We ran r2SCAN+rVV10 on Sn3SbTe2 in Immm, No. 71 and found that its density of states at the Fermi energy is 0.42 per eV per atom. We ran r²SCAN on Tb3NiSi2 in Pnma, No. 62 and found that its density of states at the Fermi energy is 0.39 per eV per atom. When MnTeO4 in Cmmm, No. 65 is calculated with r2SCAN+U, the density of states at the Fermi energy is 0.15 per eV per atom. We ran r²SCAN on Co4Ni4Rh in I4/mmm, No. 139 and found that its density of states at the Fermi energy is 0.95 per eV per atom. We ran r²SCAN on Zr3Cu2Zn3 in P-62m, No. 189 and found that its density of states at the Fermi energy is 0.94 per eV per atom. We ran r²SCAN on La2RuAg in Amm2, No. 38 and found that its density of states at the Fermi energy is 0.49 per eV per atom. When Ag3ZnSn in P21/m, No. 11 is calculated with r²SCAN, the density of states at the Fermi energy is 0.30 per eV per atom. We ran r²SCAN on ZrTiPt6 in P4/mmm and found that its density of states at the Fermi energy is 0.16 per eV per atom. We ran r²SCAN on CaRhIr2Ga4 in R-3m, No. 166 and found that its density of states at the Fermi energy is 0.37 per eV per atom. We ran r²SCAN on Y3AgAl2 in P4/mmm, No. 123 and found that its density of states at the Fermi energy is 0.60 per eV per atom. We ran r²SCAN on ScMo13P9 in P-6m2, No. 187 and found that its density of states at the Fermi energy is 0.45 per eV per atom. When Ru3Al2B2 in Cmmm, No. 65 is calculated with r²SCAN, the density of states at the Fermi energy is 0.35 per eV per atom. We ran r2SCAN+rVV10 on La2PSe in Pmmn, No. 59 and found that its density of states at the Fermi energy is 0.34 per eV per atom. We ran r²SCAN on Ca3Mg4Ge4 in Immm, No. 71 and found that its density of states at the Fermi energy is 0.11 per eV per atom. We ran r²SCAN on Pr2Co2SiC in Immm, No. 71 and found that its density of states at the Fermi energy is 0.38 per eV per atom. When VNiGe in Pnma, No. 62 is calculated with r²SCAN, the density of states at the Fermi energy is 0.15 per eV per atom.